Simulation summary

surface-hydroxylated m-HfO2(001) (7.6 OH_br/nm²), surface O atom (bonded to 2 Hf, and to Ta of the adsorbate; 0.6 Å below the adsorbate-free surface's top heavy atom; one of 2 alike) beside the adsorbed product of the step O-H* + Ta(NtBu)(NEt2)3 → O-Ta(NtBu)(NEt2)2* + HNEt2, coverage = 0.95/nm2 by PBEsol ΔSCF on r2SCAN+rVV10 geometries (remark: its lab check passed, but had no case like this; the product may have lower forms) -> EB(O 1s) (adsorbate-free surface E_vac = 0, calibrated to one experimental line) 534.98 eV, ΔEB(O 1s) relative to the substrate line -0.43 eV
α-cristobalite SiO2(101) with 4.9 single silanols per nm², surface O atom (bonded to Si, and to Si of the adsorbate; 0.1 Å above the adsorbate-free surface's top heavy atom) beside the adsorbed product of the step O-SiH2(NEt2)* + O3 → O-SiH(NEt2)(OOOH)* (earlier: SiH2(NEt2)2 binds at O-H and loses NEt2 as HNEt2), coverage 0.61 per nm² by r2SCAN ΔSCF on r2SCAN+rVV10 geometries (remark: its lab check passed, but had no case like this; the product may have lower forms) -> EB(O 1s) (adsorbate-free surface E_vac = 0, calibrated to one experimental line) 538.05 eV, ΔEB(O 1s) relative to the substrate line 0.08 eV, O 1s CLS in the initial-state approximation, relative to the substrate peak 0.11 eV, final-state component of the O 1s CLS (referenced to the substrate line) -0.03 eV
(0001)-oriented wurtzite-phase ZnO, surface-hydroxylated to 5.6 bridging OH groups/nm², surface O atom (bonded to H and Zn, and to Si of the adsorbate; donating an H bond to O; 0.6 Å above the adsorbate-free surface's top heavy atom) beside intact adsorbed Si2H6, coverage = 0.92/nm2 by PBEsol ΔSCF on r2SCAN+rVV10 geometries (remark: its lab check passed, but had no case like this; the slab has an unscreened polarization field; the slab's own field lowers the top's lines by roughly 0.2 eV against the substrate's; at best metastable, as a reacted form is lower; a bond of the surface opens) -> EB(O 1s) (adsorbate-free surface E_vac = 0, calibrated to one experimental line) 534.77 eV, ΔEB(O 1s) relative to the substrate line 1.25 eV